DFT results

[DFT (r2SCAN)] MgTaNbO6 (space group P21212): Ta 5d electron count per atom (filled states) = 2.3, occupied Ta 5d band center relative to the valence band maximum = -3.37 eV, Nb 4d electron count per atom (filled states) = 2.5, occupied Nb 4d band center relative to the valence band maximum = -3.42 eV, O 2p electron count per atom (filled states) = 4.9, occupied O 2p band center relative to the valence band maximum = -2.11 eV
[DFT (r2SCAN)] Na3Fe2Se4 (space group Pnma, orthorhombic): Fe 3d electron count per atom (filled states) = 6.3, occupied Fe 3d band center relative to the valence band maximum = -3.29 eV, Se 4p electron count per atom (filled states) = 5.0, occupied Se 4p band center relative to the valence band maximum = -2.23 eV
[DFT (r2SCAN)] wurtzstannite copper zinc germanium sulfide: Cu 3d electron count per atom (filled states) = 9.8, occupied Cu 3d band center relative to the valence band maximum = -1.96 eV, Zn 3d electron count per atom (filled states) = 10, occupied Zn 3d band center relative to the valence band maximum = -7.51 eV, Ge 4s electron count per atom (filled states) = 1.2, occupied Ge 4s band center relative to the valence band maximum = -11.08 eV
[DFT (r2SCAN)] Sr3Cu2RhO9 (space group P-3m1): Cu 3d electron count per atom (filled states) = 8.9, occupied Cu 3d band center relative to the valence band maximum = -3.39 eV, Rh 4d electron count per atom (filled states) = 6.5, occupied Rh 4d band center relative to the valence band maximum = -4.98 eV, O 2p electron count per atom (filled states) = 5.0, occupied O 2p band center relative to the valence band maximum = -2.35 eV
[DFT (r2SCAN)] Sr3RhTi2O9 (space group P-3m1, trigonal): Rh 4d electron count per atom (filled states) = 6.9, centre of gravity of the occupied Rh 4d states with respect to the Fermi energy = -3.77 eV, Ti 3d electron count per atom (filled states) = 2.0, centre of gravity of the occupied Ti 3d states with respect to the Fermi energy = -4.20 eV, O 2p electron count per atom (filled states) = 5.0, centre of gravity of the occupied O 2p states with respect to the Fermi energy = -3.30 eV
[DFT (r2SCAN)] PbPdF4 (space group I4/mcm): F 2p electron count per atom (filled states) = 5.6, occupied F 2p band center relative to the valence band maximum = -4.43 eV
[r2SCAN+rVV10] Ca2AgBi (space group P4/mmm, tetragonal): Ag 4d electron count per atom (filled states) = 9.9, centre of gravity of the occupied Ag 4d states with respect to the Fermi energy = -4.64 eV, Bi 6s electron count per atom (filled states) = 1.9, centre of gravity of the occupied Bi 6s states with respect to the Fermi energy = -10.77 eV, Bi 6p electron count per atom (filled states) = 4.7, centre of gravity of the occupied Bi 6p states with respect to the Fermi energy = -2.14 eV
[r2SCAN+rVV10] C15H13ClN4O2 (space group P-1, triclinic): N 2p electron count per atom (filled states) = 3.6, occupied N 2p band center relative to the valence band maximum = -4.45 eV, Cl 3p electron count per atom (filled states) = 5.1, occupied Cl 3p band center relative to the valence band maximum = -3.16 eV
[DFT (r2SCAN)] Ra2AcOsO6 (space group Fm-3m): Ac 6d electron count per atom (filled states) = 1.4, occupied Ac 6d band center relative to the valence band maximum = -4.11 eV, Ac 5f electron count per atom (filled states) = 0.6, occupied Ac 5f band center relative to the valence band maximum = -3.27 eV, Os 5d electron count per atom (filled states) = 5.2, occupied Os 5d band center relative to the valence band maximum = -4.31 eV
[DFT (r2SCAN)] Er2Ti3Si4 (space group P41212): Er 5d electron count per atom (filled states) = 2.4, centre of gravity of the occupied Er 5d states with respect to the Fermi energy = -2.49 eV, Ti 3d electron count per atom (filled states) = 2.9, centre of gravity of the occupied Ti 3d states with respect to the Fermi energy = -1.49 eV, Si 3p electron count per atom (filled states) = 3.1, centre of gravity of the occupied Si 3p states with respect to the Fermi energy = -2.80 eV
[DFT (r2SCAN)] LaYGa (space group Pnma, orthorhombic): Ga 4s electron count per atom (filled states) = 1.2, centre of gravity of the occupied Ga 4s states with respect to the Fermi energy = -6.07 eV, Ga 4p electron count per atom (filled states) = 2.5, centre of gravity of the occupied Ga 4p states with respect to the Fermi energy = -1.41 eV
[DFT (r2SCAN)] La3Hg2 (space group I4/mmm, tetragonal): La 5d electron count per atom (filled states) = 2.4, centre of gravity of the occupied La 5d states with respect to the Fermi energy = -1.36 eV, La 4f electron count per atom (filled states) = 0.1, centre of gravity of the occupied La 4f states with respect to the Fermi energy = -0.98 eV, Hg 5d electron count per atom (filled states) = 9.8, centre of gravity of the occupied Hg 5d states with respect to the Fermi energy = -7.61 eV
[DFT (r2SCAN)] La6ZnGe2 (space group Immm): Ge 4s electron count per atom (filled states) = 1.3, centre of gravity of the occupied Ge 4s states with respect to the Fermi energy = -8.05 eV, Ge 4p electron count per atom (filled states) = 2.9, centre of gravity of the occupied Ge 4p states with respect to the Fermi energy = -2.00 eV
[DFT (r2SCAN)] Y3ScGa2 (space group Ibam, orthorhombic): Y 4d electron count per atom (filled states) = 2.0, centre of gravity of the occupied Y 4d states with respect to the Fermi energy = -1.44 eV, Sc 3d electron count per atom (filled states) = 1.8, centre of gravity of the occupied Sc 3d states with respect to the Fermi energy = -1.21 eV, Ga 4s electron count per atom (filled states) = 1.2, centre of gravity of the occupied Ga 4s states with respect to the Fermi energy = -6.15 eV
[r2SCAN+rVV10] C15H17Br2FeN2O3 (space group P-1): C 2p electron count per atom (filled states) = 2.7, occupied C 2p band center relative to the valence band maximum = -5.69 eV, O 2p electron count per atom (filled states) = 4.8, occupied O 2p band center relative to the valence band maximum = -3.74 eV, Br 4p electron count per atom (filled states) = 5.0, occupied Br 4p band center relative to the valence band maximum = -3.24 eV
[DFT (r2SCAN)] RbNd2CuS4 (space group Cmcm, orthorhombic): Rb 4p electron count per atom (filled states) = 6.0, occupied Rb 4p band center relative to the valence band maximum = -10.63 eV, Nd 5d electron count per atom (filled states) = 1.8, Cu 3d electron count per atom (filled states) = 9.7, occupied Cu 3d band center relative to the valence band maximum = -1.62 eV, S 3p electron count per atom (filled states) = 4.9